r²SCAN predicts that PtCeBa2O6 (No. 225) (temperature: 600 K) has a median mean free path Λ of thermal energy carriers of 3.7 nm, a median velocity of the phonons responsible for heat conduction of 2.7 km/s and a median τ_ph (heat carriers) of 2.0 ps. r2SCAN+U+rVV10 predicts that VNICl3 (P-1) (at 300 K) has a median mean free path Λ of thermal energy carriers of 14 nm, a median velocity of the phonons responsible for heat conduction of 1.6 km/s and a median τ_ph (heat carriers) of 8.1 ps. r2SCAN+rVV10 gives wurtzite InSb (No. 186) (temperature: 600 K) a median mean free path Λ of thermal energy carriers of 62 nm, a median velocity of the phonons responsible for heat conduction of 1.8 km/s and a median τ_ph (heat carriers) of 25 ps. r2SCAN+rVV10 predicts that chalcopyrite CdSnP2 (I-42d) (at 300 K) has a median mean free path Λ of thermal energy carriers of 320 nm, a median velocity of the phonons responsible for heat conduction of 2.4 km/s and a median τ_ph (heat carriers) of 130 ps. r²SCAN predicts that TiEuO3Cl (No. 12) (temperature: 600 K) has a median mean free path Λ of thermal energy carriers of 8.9 nm, a median velocity of the phonons responsible for heat conduction of 2.6 km/s and a median τ_ph (heat carriers) of 3.2 ps. r²SCAN gives Ru5Si3 (No. 55) (temperature: 600 K) a median mean free path Λ of thermal energy carriers of 13 nm, a median velocity of the phonons responsible for heat conduction of 3.3 km/s and a median τ_ph (heat carriers) of 3.5 ps. r²SCAN predicts that TaPtAl (F-43m) (at 300 K) has a median mean free path Λ of thermal energy carriers of 160 nm, a median velocity of the phonons responsible for heat conduction of 2.3 km/s and a median τ_ph (heat carriers) of 68 ps. r²SCAN predicts that Ru2CrGe (Fm-3m) (at 300 K) has a median mean free path Λ of thermal energy carriers of 28 nm, a median velocity of the phonons responsible for heat conduction of 2.4 km/s and a median τ_ph (heat carriers) of 11 ps. r²SCAN gives BaZnSe2O8 (No. 148) (temperature: 300 K) a median mean free path Λ of thermal energy carriers of 10 nm, a median velocity of the phonons responsible for heat conduction of 2.1 km/s and a median τ_ph (heat carriers) of 4.1 ps. r²SCAN gives YbB2O4 (Pbcn) (at 300 K) a median mean free path Λ of thermal energy carriers of 5.3 nm, a median velocity of the phonons responsible for heat conduction of 3.9 km/s and a median τ_ph (heat carriers) of 1.2 ps. r²SCAN predicts that Sn7Ru3 (No. 229) (temperature: 600 K) has a median mean free path Λ of thermal energy carriers of 19 nm, a median velocity of the phonons responsible for heat conduction of 2.4 km/s and a median τ_ph (heat carriers) of 5.9 ps. r²SCAN predicts that BeGeP2 (No. 122) (temperature: 600 K) has a median mean free path Λ of thermal energy carriers of 210 nm, a median velocity of the phonons responsible for heat conduction of 3.8 km/s and a median τ_ph (heat carriers) of 50 ps. r²SCAN predicts that CaSi2B2O8 (No. 62) (temperature: 300 K) has a median mean free path Λ of thermal energy carriers of 37 nm, a median velocity of the phonons responsible for heat conduction of 4.2 km/s and a median τ_ph (heat carriers) of 8.6 ps. r2SCAN+rVV10 predicts that ThNI (No. 129) (temperature: 300 K) has a median mean free path Λ of thermal energy carriers of 32 nm, a median velocity of the phonons responsible for heat conduction of 2.2 km/s and a median τ_ph (heat carriers) of 17 ps. r2SCAN+rVV10 gives HfSeS (P21/m) (at 600 K) a median mean free path Λ of thermal energy carriers of 30 nm, a median velocity of the phonons responsible for heat conduction of 2.7 km/s and a median τ_ph (heat carriers) of 11 ps. r²SCAN predicts that AlF3 (No. 204) (temperature: 600 K) has a median mean free path Λ of thermal energy carriers of 3.5 nm, a median velocity of the phonons responsible for heat conduction of 3.5 km/s and a median τ_ph (heat carriers) of 1.2 ps. r²SCAN predicts that Cu2In2SiS6 (Cc) (at 300 K) has a median mean free path Λ of thermal energy carriers of 52 nm, a median velocity of the phonons responsible for heat conduction of 2.2 km/s and a median τ_ph (heat carriers) of 20 ps. r²SCAN predicts that 24R-SiC (R3m) (at 600 K) has a median mean free path Λ of thermal energy carriers of 110 nm, a median velocity of the phonons responsible for heat conduction of 6.9 km/s and a median τ_ph (heat carriers) of 18 ps. r²SCAN predicts that V3TlO8 (No. 11) (temperature: 300 K) has a median mean free path Λ of thermal energy carriers of 1.9 nm, a median velocity of the phonons responsible for heat conduction of 1.6 km/s and a median τ_ph (heat carriers) of 1.2 ps. r²SCAN gives HoPtSb (F-43m) (at 600 K) a median mean free path Λ of thermal energy carriers of 14 nm, a median velocity of the phonons responsible for heat conduction of 1.8 km/s and a median τ_ph (heat carriers) of 6.8 ps. r2SCAN+rVV10 predicts that ThAc3Cs3Se8 (No. 166) (temperature: 600 K) has a median mean free path Λ of thermal energy carriers of 11 nm, a median velocity of the phonons responsible for heat conduction of 1.6 km/s and a median τ_ph (heat carriers) of 6.4 ps. r2SCAN+rVV10 gives BaGa2Te4 (Cccm) (at 300 K) a median mean free path Λ of thermal energy carriers of 29 nm, a median velocity of the phonons responsible for heat conduction of 1.5 km/s and a median τ_ph (heat carriers) of 19 ps. r²SCAN gives ZrScAgS4 (No. 74) (temperature: 300 K) a median mean free path Λ of thermal energy carriers of 33 nm, a median velocity of the phonons responsible for heat conduction of 2.1 km/s and a median τ_ph (heat carriers) of 14 ps. r²SCAN predicts that Ca5Si2N6 (No. 15) (temperature: 300 K) has a median mean free path Λ of thermal energy carriers of 3.4 nm, a median velocity of the phonons responsible for heat conduction of 2.4 km/s and a median τ_ph (heat carriers) of 1.6 ps.